Simulation summary

DFT (r2SCAN) run on Ti at the Σ9 (221)[1-10] symmetric tilt grain boundary in bcc W, one solute atom per 0.90 nm² (remark: this method missed its lab check) finished: E_seg at the most favorable segregation site, relative to a substitutional site in bulk W (negative if bound) = -0.17 eV
DFT (r2SCAN) run on Mg segregated to the coincidence interface between W(001) and TiN(001), interfacial solute density of one atom per 0.80 nm², 8:9 surface cells in coincidence at 45°, TiN side strained by -0.2% and -0.2% (remark: not checked against measurements; an idealized interface, with no sites tried inside the TiN) finished: E_seg at the most favorable segregation site, relative to a substitutional site in bulk W (negative if bound) = -1.32 eV